Calculations on an interstitial H atom (H_{i}) in Be4CdPo3Te2 (Imm2) with r2SCAN, against HSE06's band edges yield a defect formation energy of the +1 hydrogen interstitial at the valence band edge with respect to gaseous H2 of 1.71 eV.
Calculations on an IrPd8Au3Sb12(11-20) slab (P-31m) with r²SCAN yield a γ_surf of 0.63 J/m².